Relaxed structures from a DFT study of interstitial N at the C core of the 90° Shockley partial in SiC (F-43m)

They can include metastable forms and reference structures, such as a clean host or a free molecule. Learned potentials proposed many of the starting structures, and made any amorphous part.

The defect in the perfect supercell (C288NSi288, charge +3), relaxed in r2SCAN:
577
Lattice="16.0065 -15.0911 0 16.0065 15.0911 0 0 0 12.3218" pbc="T T T"
C 16.007 -13.203 0
Si 17.786 -12.574 0
C 12.449 -10.69 0
C 17.785 -10.688 0
Si 14.226 -10.06 0
Si 19.558 -10.063 0.001
C 8.893 -8.174 0
C 14.226 -8.175 0
C 19.562 -8.173 -0.001
Si 21.327 -7.551 0.005
Si 10.671 -7.545 0
Si 16 -7.546 0
C 10.671 -5.66 0
C 16.002 -5.66 -0.001
Si 7.119 -5.03 0
Si 12.447 -5.032 0
Si 17.77 -5.028 -0.001
Si 23.053 -5.004 0.021
C 28.462 -3.16 0
C 7.116 -3.143 0
C 12.448 -3.145 0
C 17.779 -3.144 -0.001
Si 3.569 -2.512 0
Si 8.894 -2.518 0
Si 14.224 -2.518 0
Si 19.547 -2.508 -0.001
Si 24.869 -2.472 0
C 3.56 -0.626 0
C 8.893 -0.629 0
C 14.227 -0.631 0
C 19.559 -0.627 -0.001
C 30.236 -0.624 0
Si 0.01 0.007 0
Si 5.339 -0.001 0
Si 10.671 -0.009 0
Si 16.003 -0.002 0
Si 21.331 0.008 -0.001
Si 26.676 0.01 0.001
C 5.336 1.89 0
C 10.671 1.884 0
C 16.006 1.885 0.001
C 21.34 1.888 0
C 26.676 1.886 0
Si 7.112 2.506 0
Si 12.455 2.493 0.001
Si 17.785 2.515 0.001
Si 23.116 2.525 0
Si 28.456 2.519 0
C 7.112 4.407 0
C 12.455 4.389 0.002
C 17.786 4.402 0.001
C 23.119 4.405 0
Si 14.241 5.015 0.002
Si 19.567 5.032 0.001
Si 24.899 5.034 0
C 14.237 6.913 0.003
C 19.567 6.918 0.001
Si 10.743 7.25 0.01
Si 16.029 7.542 0.002
Si 21.348 7.548 0.001
C 11.202 9.093 0.017
C 16.025 9.434 0.002
C 21.346 9.433 0.001
Si 12.779 10.109 0.007
Si 17.812 10.065 0.001
C 17.793 11.95 0.001
Si 14.263 12.599 0.001
Si 15.118 -12.573 1.541
C 15.116 -10.69 1.54
C 20.451 -10.688 1.54
Si 11.56 -10.058 1.54
Si 16.892 -10.061 1.541
C 11.56 -8.175 1.54
C 16.893 -8.175 1.539
C 22.229 -8.174 1.538
Si 8.005 -7.544 1.541
Si 13.336 -7.546 1.54
Si 18.664 -7.547 1.541
C 8.005 -5.659 1.541
C 13.337 -5.66 1.54
C 18.668 -5.66 1.536
Si 9.783 -5.031 1.54
Si 15.11 -5.031 1.54
Si 20.428 -5.023 1.545
C 4.45 -3.142 1.541
C 9.782 -3.144 1.54
C 15.114 -3.145 1.54
C 20.446 -3.143 1.538
Si 6.23 -2.516 1.541
Si 11.559 -2.519 1.541
Si 16.887 -2.514 1.54
Si 22.21 -2.505 1.546
C 0.893 -0.625 1.541
C 6.226 -0.627 1.54
C 11.56 -0.63 1.541
C 16.893 -0.629 1.54
C 22.228 -0.629 1.536
C 27.566 -0.632 1.537
Si 2.674 0.003 1.541
Si 8.004 -0.006 1.541
Si 13.339 -0.009 1.541
Si 18.667 0.003 1.54
Si 23.998 0.02 1.542
Si 29.35 0.008 1.543
C 2.668 1.889 1.54
C 8.002 1.887 1.54
C 13.341 1.881 1.543
C 18.673 1.887 1.54
C 24.006 1.893 1.54
C 29.344 1.886 1.54
Si 4.445 2.513 1.542
Si 9.78 2.499 1.541
Si 15.12 2.508 1.542
Si 20.45 2.519 1.54
Si 25.787 2.522 1.54
C 9.782 4.402 1.54
C 15.12 4.399 1.543
C 20.453 4.403 1.541
C 25.788 4.402 1.54
Si 6.216 5.022 1.545
Si 16.903 5.027 1.542
Si 22.232 5.035 1.54
C 16.901 6.916 1.544
C 22.232 6.919 1.541
Si 18.686 7.546 1.542
C 18.683 9.433 1.543
Si 20.465 10.063 1.542
C 15.129 11.95 1.544
Si 16.916 12.585 1.543
C 23.935 -5.663 1.55
C 25.768 -3.089 1.552
Si 27.58 -2.505 1.554
Si 11.578 4.965 1.565
C 11.593 6.865 1.587
Si 7.987 7.533 1.561
Si 13.383 7.519 1.559
C 13.408 9.421 1.59
Si 15.194 10.071 1.567
Si 25.606 -4.908 1.745
C 16.006 -13.204 3.081
Si 17.785 -12.576 3.081
C 12.449 -10.689 3.08
C 17.783 -10.69 3.08
Si 14.227 -10.06 3.081
Si 19.557 -10.065 3.082
C 8.893 -8.174 3.08
C 14.226 -8.175 3.08
C 19.558 -8.175 3.08
Si 21.326 -7.551 3.085
Si 10.671 -7.545 3.08
Si 16.001 -7.546 3.08
C 10.671 -5.659 3.08
C 16.003 -5.66 3.079
C 21.312 -5.66 3.086
Si 7.119 -5.03 3.081
Si 12.447 -5.032 3.08
Si 17.772 -5.029 3.08
Si 23.055 -5.017 3.12
C 7.116 -3.143 3.081
C 12.448 -3.145 3.081
C 17.78 -3.144 3.079
C 23.108 -3.138 3.084
C 28.458 -3.142 3.083
Si 3.567 -2.513 3.082
Si 8.894 -2.518 3.081
Si 14.224 -2.518 3.081
Si 19.549 -2.509 3.081
Si 24.87 -2.467 3.115
C 3.559 -0.627 3.081
C 8.893 -0.628 3.081
C 14.227 -0.631 3.082
C 19.56 -0.628 3.079
C 24.891 -0.607 3.084
C 30.235 -0.628 3.081
Si 0.005 0.004 3.082
Si 5.338 -0.001 3.081
Si 10.67 -0.007 3.081
Si 16.003 -0.002 3.081
Si 21.332 0.008 3.08
Si 26.678 0.012 3.083
C 5.335 1.888 3.081
C 10.671 1.886 3.082
C 16.007 1.885 3.082
C 21.341 1.888 3.079
C 26.677 1.888 3.079
Si 7.112 2.509 3.082
Si 12.455 2.494 3.088
Si 17.785 2.515 3.081
Si 23.116 2.525 3.081
Si 28.457 2.52 3.081
C 7.112 4.403 3.081
C 12.461 4.384 3.098
C 17.787 4.401 3.082
C 23.12 4.405 3.08
Si 8.887 5.019 3.086
Si 14.242 5.016 3.09
Si 19.567 5.032 3.081
Si 24.899 5.034 3.08
C 8.889 6.918 3.082
C 14.242 6.908 3.095
C 19.567 6.917 3.082
Si 10.661 7.531 3.094
Si 16.027 7.539 3.09
Si 21.348 7.548 3.081
C 10.661 9.437 3.066
C 16.032 9.428 3.1
C 21.346 9.433 3.082
Si 12.463 10.077 3.092
Si 17.812 10.064 3.09
C 17.791 11.948 3.083
Si 14.241 12.585 3.086
Si 15.118 -12.574 4.621
C 15.116 -10.69 4.621
C 20.451 -10.689 4.621
Si 11.56 -10.058 4.621
Si 16.892 -10.062 4.621
C 11.56 -8.175 4.621
C 16.892 -8.176 4.62
C 22.226 -8.173 4.62
Si 8.006 -7.544 4.621
Si 13.336 -7.546 4.621
Si 18.663 -7.547 4.621
Si 23.996 -7.55 4.626
C 8.006 -5.658 4.621
C 13.337 -5.66 4.62
C 18.661 -5.66 4.622
C 24 -5.657 4.622
Si 9.783 -5.031 4.621
Si 15.111 -5.032 4.62
Si 20.423 -5.025 4.627
Si 25.775 -5.019 4.641
C 4.45 -3.143 4.622
C 9.782 -3.144 4.621
C 15.114 -3.146 4.62
C 20.442 -3.141 4.621
C 25.783 -3.137 4.621
Si 6.229 -2.515 4.622
Si 11.559 -2.518 4.621
Si 16.887 -2.515 4.62
Si 22.209 -2.499 4.626
Si 27.568 -2.503 4.625
C 0.89 -0.629 4.621
C 6.226 -0.627 4.621
C 11.56 -0.629 4.622
C 16.894 -0.63 4.62
C 22.225 -0.622 4.621
C 27.565 -0.627 4.62
Si 2.671 0.001 4.621
Si 8.004 -0.004 4.621
Si 13.339 -0.008 4.623
Si 18.668 0.003 4.62
Si 23.998 0.021 4.626
Si 29.348 0.007 4.622
C 2.667 1.887 4.621
C 8.003 1.888 4.621
C 13.342 1.881 4.626
C 18.674 1.887 4.62
C 24.006 1.896 4.621
C 29.345 1.887 4.621
Si 4.444 2.512 4.621
Si 9.78 2.508 4.622
Si 15.121 2.508 4.624
Si 20.45 2.519 4.62
Si 25.787 2.523 4.621
C 9.781 4.404 4.622
C 15.122 4.397 4.627
C 20.454 4.402 4.621
C 25.788 4.403 4.62
Si 6.218 5.025 4.622
Si 11.561 5.022 4.627
Si 16.904 5.026 4.625
Si 22.232 5.036 4.62
C 11.559 6.921 4.623
C 16.903 6.914 4.627
C 22.233 6.919 4.621
Si 13.346 7.542 4.627
Si 18.685 7.545 4.624
C 13.335 9.431 4.623
C 18.683 9.431 4.627
Si 15.127 10.064 4.627
Si 20.464 10.062 4.624
C 15.119 11.947 4.622
Si 16.904 12.579 4.623
C 16.006 -13.205 6.161
Si 17.784 -12.576 6.161
C 12.449 -10.69 6.161
C 17.783 -10.69 6.161
Si 14.226 -10.06 6.161
Si 19.557 -10.064 6.16
C 8.893 -8.173 6.161
C 14.226 -8.175 6.161
C 19.559 -8.174 6.16
Si 10.671 -7.545 6.161
Si 16 -7.547 6.161
Si 21.327 -7.548 6.158
C 10.671 -5.659 6.161
C 16 -5.661 6.161
C 21.331 -5.657 6.16
Si 7.12 -5.03 6.161
Si 12.447 -5.032 6.161
Si 17.768 -5.029 6.16
Si 23.095 -5.019 6.157
C 7.116 -3.143 6.161
C 12.448 -3.145 6.161
C 17.778 -3.144 6.161
C 23.112 -3.139 6.16
C 28.454 -3.143 6.161
Si 3.563 -2.514 6.161
Si 8.894 -2.517 6.161
Si 14.224 -2.519 6.161
Si 19.546 -2.508 6.159
Si 24.886 -2.497 6.156
C 3.558 -0.628 6.161
C 8.893 -0.627 6.161
C 14.228 -0.633 6.161
C 19.558 -0.626 6.161
C 24.894 -0.621 6.159
C 30.234 -0.629 6.161
Si 0.004 0.003 6.161
Si 5.337 -0.002 6.161
Si 10.671 -0.004 6.162
Si 16.004 -0.003 6.161
Si 21.33 0.01 6.16
Si 26.676 0.011 6.16
C 5.335 1.887 6.161
C 10.671 1.889 6.162
C 16.009 1.883 6.162
C 21.34 1.89 6.161
C 26.676 1.889 6.161
Si 7.112 2.51 6.161
Si 12.451 2.508 6.162
Si 17.786 2.514 6.161
Si 23.116 2.528 6.16
Si 28.456 2.52 6.161
C 7.112 4.403 6.161
C 12.45 4.404 6.164
C 17.789 4.399 6.162
C 23.12 4.407 6.161
Si 8.887 5.024 6.161
Si 14.234 5.025 6.163
Si 19.569 5.031 6.161
Si 24.899 5.035 6.161
C 8.889 6.921 6.162
C 14.228 6.917 6.164
C 19.569 6.916 6.162
Si 10.668 7.541 6.162
Si 16.015 7.543 6.163
Si 21.349 7.548 6.161
C 10.668 9.432 6.162
C 16.005 9.431 6.164
C 21.348 9.433 6.162
Si 12.454 10.067 6.163
Si 17.794 10.062 6.163
C 17.787 11.947 6.162
Si 14.234 12.582 6.161
Si 15.118 -12.574 7.701
C 15.116 -10.69 7.701
C 20.451 -10.689 7.701
Si 11.56 -10.058 7.701
Si 16.892 -10.062 7.701
C 11.56 -8.175 7.701
C 16.893 -8.175 7.702
C 22.225 -8.173 7.7
Si 23.992 -7.551 7.69
Si 8.006 -7.544 7.702
Si 13.336 -7.546 7.701
Si 18.663 -7.547 7.699
C 8.006 -5.658 7.702
C 13.336 -5.66 7.701
C 18.664 -5.66 7.701
C 23.998 -5.657 7.711
Si 9.783 -5.031 7.701
Si 15.109 -5.032 7.701
Si 20.424 -5.023 7.688
Si 25.773 -5.015 7.674
C 4.45 -3.143 7.701
C 9.782 -3.144 7.701
C 15.114 -3.146 7.701
C 20.442 -3.141 7.699
C 25.781 -3.136 7.695
Si 6.229 -2.515 7.701
Si 11.559 -2.519 7.701
Si 16.886 -2.514 7.7
Si 22.207 -2.502 7.688
Si 27.568 -2.502 7.694
C 0.889 -0.629 7.702
C 6.226 -0.627 7.701
C 11.56 -0.629 7.701
C 16.893 -0.629 7.701
C 22.226 -0.625 7.701
C 27.564 -0.627 7.701
Si 2.671 0.001 7.701
Si 8.004 -0.003 7.701
Si 13.339 -0.008 7.7
Si 18.667 0.004 7.701
Si 23.998 0.023 7.691
Si 29.348 0.007 7.7
C 2.667 1.887 7.701
C 8.003 1.889 7.702
C 13.342 1.882 7.698
C 18.674 1.887 7.702
C 24.006 1.896 7.699
C 29.344 1.887 7.701
Si 4.444 2.512 7.7
Si 9.78 2.509 7.702
Si 15.121 2.508 7.7
Si 20.45 2.52 7.701
Si 25.787 2.523 7.7
C 9.78 4.409 7.704
C 15.122 4.398 7.699
C 20.454 4.403 7.702
C 25.788 4.403 7.702
Si 6.217 5.024 7.697
Si 11.561 5.023 7.7
Si 16.904 5.026 7.7
Si 22.232 5.036 7.702
C 11.557 6.923 7.707
C 16.903 6.914 7.699
C 22.233 6.919 7.702
Si 13.345 7.542 7.702
Si 18.685 7.545 7.7
C 13.327 9.431 7.709
C 18.683 9.431 7.698
Si 15.125 10.064 7.701
Si 20.464 10.062 7.7
C 15.117 11.946 7.702
Si 16.904 12.579 7.701
C 16.006 -13.204 9.242
Si 17.785 -12.576 9.241
C 12.449 -10.69 9.242
C 17.784 -10.689 9.242
Si 14.226 -10.06 9.241
Si 19.558 -10.064 9.239
C 8.893 -8.174 9.242
C 14.226 -8.175 9.242
C 19.56 -8.174 9.242
Si 21.325 -7.551 9.231
Si 10.671 -7.545 9.242
Si 16 -7.546 9.241
C 10.671 -5.659 9.242
C 16.001 -5.661 9.241
C 21.32 -5.661 9.241
Si 7.119 -5.03 9.241
Si 12.447 -5.032 9.241
Si 17.77 -5.028 9.24
Si 23.039 -5.008 9.175
C 7.116 -3.143 9.241
C 12.448 -3.145 9.241
C 17.779 -3.144 9.241
C 23.112 -3.147 9.242
C 28.453 -3.143 9.24
Si 3.567 -2.512 9.241
Si 8.894 -2.518 9.241
Si 14.224 -2.518 9.241
Si 19.546 -2.507 9.238
Si 24.871 -2.461 9.196
C 3.559 -0.626 9.241
C 8.893 -0.628 9.241
C 14.227 -0.631 9.241
C 19.559 -0.627 9.241
C 24.888 -0.605 9.233
C 30.234 -0.629 9.242
Si 0.005 0.004 9.241
Si 5.338 -0.001 9.241
Si 10.671 -0.008 9.241
Si 16.003 -0.002 9.241
Si 21.331 0.01 9.239
Si 26.677 0.011 9.238
C 5.336 1.889 9.241
C 10.672 1.885 9.241
C 16.007 1.885 9.241
C 21.34 1.889 9.242
C 26.676 1.888 9.242
Si 7.112 2.509 9.24
Si 12.455 2.495 9.236
Si 17.785 2.515 9.242
Si 23.116 2.526 9.24
Si 28.456 2.52 9.241
C 7.112 4.406 9.242
C 12.46 4.388 9.229
C 17.787 4.401 9.242
C 23.12 4.405 9.242
Si 8.886 5.018 9.24
Si 14.243 5.017 9.236
Si 19.567 5.032 9.242
Si 24.899 5.035 9.242
C 8.884 6.935 9.245
C 14.242 6.909 9.233
C 19.567 6.918 9.242
Si 10.662 7.532 9.235
Si 16.027 7.539 9.236
Si 21.348 7.548 9.242
C 16.029 9.428 9.227
C 21.346 9.433 9.241
Si 12.455 10.079 9.241
Si 17.811 10.064 9.235
C 17.791 11.948 9.24
Si 14.24 12.584 9.238
C 10.633 9.438 9.262
Si 25.587 -4.899 10.574
N 23.928 -5.642 10.731
C 11.591 6.877 10.746
C 13.401 9.421 10.742
Si 15.118 -12.574 10.781
C 15.116 -10.691 10.782
C 20.455 -10.681 10.782
Si 11.56 -10.058 10.782
Si 16.892 -10.062 10.781
C 11.56 -8.175 10.782
C 16.893 -8.175 10.781
C 22.237 -8.152 10.783
Si 8.005 -7.544 10.782
Si 13.336 -7.546 10.782
Si 18.663 -7.547 10.781
C 8.005 -5.659 10.782
C 13.336 -5.66 10.782
C 18.664 -5.659 10.78
Si 9.783 -5.031 10.782
Si 15.11 -5.031 10.781
Si 20.42 -5.02 10.776
C 4.45 -3.142 10.781
C 9.782 -3.144 10.782
C 15.114 -3.145 10.781
C 20.443 -3.141 10.779
C 25.749 -3.091 10.755
Si 6.23 -2.515 10.781
Si 11.559 -2.519 10.781
Si 16.887 -2.514 10.781
Si 22.204 -2.499 10.774
Si 27.577 -2.51 10.768
C 0.893 -0.625 10.781
C 6.226 -0.627 10.782
C 11.56 -0.63 10.781
C 16.893 -0.629 10.782
C 22.226 -0.626 10.78
C 27.561 -0.637 10.784
Si 2.675 0.004 10.781
Si 8.004 -0.006 10.781
Si 13.339 -0.009 10.781
Si 18.667 0.004 10.781
Si 23.997 0.021 10.778
Si 29.348 0.006 10.78
C 2.67 1.891 10.782
C 8.002 1.887 10.781
C 13.341 1.881 10.78
C 18.673 1.888 10.782
C 24.006 1.894 10.781
C 29.343 1.884 10.782
Si 4.447 2.515 10.781
Si 9.781 2.498 10.781
Si 15.121 2.507 10.782
Si 20.45 2.52 10.782
Si 25.787 2.522 10.781
C 9.783 4.4 10.78
C 15.12 4.399 10.782
C 20.453 4.403 10.782
C 25.788 4.402 10.782
Si 6.221 5.024 10.779
Si 11.578 4.968 10.764
Si 16.904 5.027 10.782
Si 22.232 5.035 10.782
C 16.901 6.916 10.781
C 22.232 6.919 10.782
Si 7.991 7.514 10.765
Si 13.384 7.521 10.77
Si 18.686 7.546 10.782
C 18.683 9.433 10.78
Si 15.19 10.071 10.76
Si 20.465 10.063 10.781
C 15.128 11.95 10.78
Si 16.916 12.585 10.78
C 21.332 -5.661 12.307
C 26.128 -5.341 12.292
C 23.116 -3.151 12.308
C 24.89 -0.613 12.32
Si 8.883 4.999 12.319
C 8.905 6.951 12.316
